Task: estimate the rSCAN result for Sb incorporated on the Ti sublattice in Ba$_{2}$NbTiO$_{6}$ in No. 123 (substituted fraction x = 1/4).
Answer: electronic DOS in a window of about ±0.4 eV centered on the Fermi energy 0.167 states/eV per atom